Calculated properties

1. Ag1 Co3 Pt1 Rh1 [Cm, no. 8], Cu_{Ag}, 1 in 6: DFT (r2SCAN) lattice constant a 8.741 Å, lattice constant b 2.703 Å, lattice constant c 7.423 Å, mean distance from the doped site to its 12 nearest neighbours 2.637 Å, change in volume per atom -1.226 %
2. Au2 S3 Se1 Sn1 Sr1 [P1, no. 1]: DFT (PBEsol) formation energy -0.68 eV per atom
3. vanadium trichloride [P-31m, no. 162], two-dimensional crystal, 1 layer: DFT (PBEsol) density of states within about 0.2 eV of the Fermi level 1.086 states/eV per atom, spin polarisation near the Fermi level 100 %, largest spin moment on one atom 1.827 μB
4. Np4 O3 S1 [Pm-3m, no. 221], Br_{S}, 1 in 4: PBEsol+U (remark: doubtful) density of states within about 0.4 eV of the Fermi level 0.522 states/eV per atom, spin polarisation near the Fermi level 23.77 %
5. B3 N1 P2 [Cmcm, no. 63]: PET-OMat-S (machine-learned potential) (remark: doubtful: it includes the strain energy of another functional's geometry) energy of mixing from BN and BP in the P63/mmc structure 176.3 meV/atom
6. Au2 Nb1 Zn3 [P4/mmm, no. 123]: DFT (r2SCAN) lattice constant a 2.874 Å, lattice constant c 11.42 Å
7. La1 Pt1 [Fm-3m, no. 225], (110)-oriented surface, 12.6 Å film: r2SCAN+SOC surface energy 1.07 J/m²
8. ordered Hf0.875Ti0.125C [R-3m, no. 166], W_{Hf} (site 2 of 4), 1 in 21: DFT (r2SCAN) substitution energy 2.01 eV
9. I1 La1 O4 Sb1 Y1 [I4/mmm, no. 139]: SevenNet-l3i5 (machine-learned potential) shear modulus (Hill average) 21.70 GPa, Young's modulus (Hill average) 57.50 GPa, highest zone-centre vibration of the computed cell 537.3 cm⁻¹, energy of mixing from LaY2O4I and LaSb2O4I in the P4/mmm structure -33.87 meV/atom, Poisson's ratio (Hill average) 0.325
10. Fe2CoPdNi2, (100) film, about 11 Å thick (on the ordered crystal's own axes), with Ir for the outermost Ni: hybrid DFT (HSE06) density of states within about 0.2 eV of the Fermi level 0.317 states/eV per atom, spin polarisation near the Fermi level -16.22 %, largest spin moment on one atom 3.368 μB
11. silver indium diselenide [R-3m, no. 166]: vdW-DF density of states within about 0.4 eV of the Fermi level 0.347 states/eV per atom
12. Ag1 O2 Pd1 [P2/m, no. 10]: B3LYP theoretical band gap 1.60 eV
13. Mo3 N4 Ti5 [Pmm2, no. 25]: DFT (r2SCAN) density of states within about 0.4 eV of the Fermi level 0.609 states/eV per atom
14. Ag3 Au1 C4 N4 S4 [P1, no. 1]: DFT (PBEsol) volume 17.8 Å³ per atom
15. Al3 Ca2 Mg1 Pt4 [P-4m2, no. 115], Cd_{Mg}, 1 in 4: DFT (r2SCAN) substitution energy 0.76 eV
16. Bi2 O6 U1 [P-3m1, no. 164], Pb_{Bi}, 1 in 8: DFT (PBEsol) lattice constant a 3.849 Å, lattice constant c 9.645 Å, mean distance from the doped site to its 7 nearest neighbours 2.423 Å, change in volume per atom 0.065 %